Calculated properties

[r2SCAN+rVV10] Ag2InAlSe4 (I-4), (211) surface: surface energy γ = 0.60 J/m^2
[r²SCAN] Cu2BeSnSe4 (102) (I-4) (remark: may be polar): surface energy γ = 0.49 J/m^2
[r²SCAN] Rb2GeS3 (010) (C2/m): surface energy γ = 0.17 J/m^2
[r²SCAN] TiVO3 (R3c), (11-20) surface: surface energy γ = 1.66 J/m^2
[r²SCAN] CsK2ScV2O8 (01-12) (P-3m1): surface energy γ = 0.49 J/m^2
[r2SCAN+rVV10] Ag2HgGeSe3S (001) (Cm) (remark: may be polar): surface energy γ = 0.85 J/m^2
[r²SCAN] Mg2ZnO3 (Cmc21), (100) surface: surface energy γ = 1.42 J/m^2
[r2SCAN+rVV10] molybdenum sulfide selenide (0001) (P-3m1): surface energy γ = 0.18 J/m^2